Computed values

K<sub>2</sub>RuBr<sub>6</sub> in C2/m | r2SCAN+rVV10 | maximum sphere-projected spin moment: 1.39 Bohr magnetons
Ga2VMoO6 in C2/c | r2SCAN+U | maximum sphere-projected spin moment: 1.77 Bohr magnetons